{"formula": "Ta₅Nb₄Pt", "case": "slab cut parallel to the (110) plane, roughly 9 Å in thickness, a {110} face of the cubic parent, outermost niobium substituted with vanadium", "xc": "PBEsol", "WF [eV]": 4.6}
{"formula": "TiVPtSe6", "sg": "Cm", "case": "sheet, 2 layers", "xc": "HSE06+D3(BJ)", "remark": "doubtful: the run may have ended in a false, metastable or unconverged electronic or spin state", "WF [eV]": 5.7}
{"formula": "Ca2PtP", "case": "(010) film, about 9 Å thick (on the ordered crystal's own axes), with Ba for the outermost Ca", "xc": "r2SCAN", "WF [eV]": 2.5}
{"formula": "In3Se2", "sg": "R-3m", "case": "(10-11) surface, 7.0 Å film", "xc": "TM", "WF [eV]": 4.5}